Computed values

Task: estimate the optPBE-vdW result for RbAuF$_6$ (R-3m, rhombohedral) (with the lattice vectors of CsAuF$_6$).
Answer: calculated band gap 2.06 eV

Task: estimate the HSE result for BaGeO$_3$ (R-3, rhombohedral) (+1% isotropic strain within the (11-20) plane).
Answer: calculated band gap 5.01 eV

Task: estimate the HISS result for Y$_3$Si$_2$ (P4/mbm, tetragonal) (with the lattice vectors of Sc$_3$Si$_2$).
Answer: calculated band gap 0.00 eV

Q: What does GGA-PBEsol give for CsAlF$_4$ (P4/mmm, tetragonal)?
A: The calculated band gap is 7.03 eV.

Task: estimate the DFT-LDA result for In2AlBSb4 (P-42m).
Answer: calculated band gap 0.00 eV

Q: What does M06-SX give for YSc$_2$AlN$_4$ (R-3m, rhombohedral)?
A: The calculated band gap is 1.42 eV.

Task: estimate the r2SCAN+rVV10 result for Mn$_2$B$_2$Si (Cmmm, orthorhombic) (-2.4% isotropic strain within the (001) plane).
Answer: calculated band gap 0.00 eV

Q: What does HSE give for WRuN2 (P3m1) (remark: doubtful: it relaxed to a cell whose proportions differ from the given one's by over 8%)?
A: The calculated band gap is 0.00 eV.

Task: estimate the HSE12s result for Ru$_2$NiAl$_3$ (P-3m1, trigonal).
Answer: calculated band gap 0.00 eV

Q: What does vdW-DF-cx give for CsK$_2$Au$_3$Br$_6$ (C2/m, monoclinic)?
A: The calculated band gap is 3.16 eV.

Q: What does B3PW91 give for As$_2$SSe$_2$ (C2/m, monoclinic)?
A: The calculated band gap is 1.47 eV.
Experiment gives As2SSe2 (amorphous) an optical gap of 1.62 eV (298 K, photon energy where absorption coefficient is about 8 cm-1, optical transmission).

Task: estimate the PBEsol+D3 result for SiC$_3$N$_4$ (Pm, monoclinic).
Answer: calculated band gap 1.42 eV

Q: What does HSE06+D3(BJ) give for Hf2Zr2SeS4Te3 (Pm)?
A: The calculated band gap is 0.00 eV.

Task: estimate the HSE result for BiNbO$_4$ (Cmc2$_1$, orthorhombic).
Answer: calculated band gap 3.63 eV
In experiments on BiNbO4 (phase not stated), the band gap is 3.5 eV.

Task: estimate the HSE result for Y2PdCdAl4 (Amm2).
Answer: calculated band gap 0.00 eV

Q: What does r²SCAN give for KRb3Ag2Sb2 (Pm)?
A: The calculated band gap is 1.46 eV.

Task: estimate the HSE result for CaAl$_2$B$_2$O$_7$ (R32, rhombohedral) (under an applied pressure of 8 GPa).
Answer: calculated band gap 6.73 eV

Q: What does LAK give for InH3 (Immm)?
A: The calculated band gap is 0.00 eV.

Task: estimate the WC result for CsAuSe (Cmcm).
Answer: calculated band gap 1.62 eV

Task: estimate the N12 result for Bi$_3$SbSe$_2$Te$_4$ (R3m, rhombohedral).
Answer: calculated band gap 0.50 eV

Q: What does r²SCAN give for Hf$_2$ZrTi$_6$CN$_2$ (Cm, monoclinic)?
A: The calculated band gap is 0.00 eV.

Task: estimate the rev-vdW-DF2 result for BaRh$_2$In (R-3m, rhombohedral).
Answer: calculated band gap 0.00 eV

Q: What does evGW0@PBEsol give for 6H-SiC (+1.6% isotropic strain within the (0001) plane)?
A: The calculated band gap is 2.82 eV.
In experiments on unstrained SiC (6H, P63mc), the band gap is 3.0 eV (indirect).

Q: What does revPBE0 give for Ni$_2$Ge$_3$O$_8$ (C2/m, monoclinic)?
A: The calculated band gap is 4.84 eV.

Task: estimate the AM05 result for MgCoB (P4/nmm).
Answer: calculated band gap 0.00 eV

Q: What does DFT-LDA give for HfGeN2O (I4mm)?
A: The calculated band gap is 0.18 eV.

Task: estimate the HSE result for In$_3$BN$_3$P (P3m1, trigonal) (-2% isotropic strain within the (11-20) plane).
Answer: calculated band gap 0.26 eV

Task: estimate the PBEsol+D3(BJ) result for InGaBi2 (Pmm2) (on the lattice of InGaSb2).
Answer: calculated band gap 0.00 eV

Q: What does r²SCAN give for BaAgZn$_2$Ga (Imm2, orthorhombic)?
A: The calculated band gap is 0.00 eV.

Task: estimate the r²SCAN result for Ti$_2$WSi$_6$ (C222, orthorhombic).
Answer: calculated band gap 0.00 eV

Task: estimate the HSE result for WNb$_3$C$_4$ (P-6m2, hexagonal).
Answer: calculated band gap 0.00 eV

Q: What does GGA-PBEsol give for akimotoite (MgSiO$_3$) (R-3, rhombohedral) (+6.75% shear, axes [11-20] and [0001])?
A: The calculated band gap is 5.90 eV.
When unstrained MgSiO3 (enstatite, Pbca) is measured, the band gap is 8.8 eV (300 K, normal-incidence specular reflectance).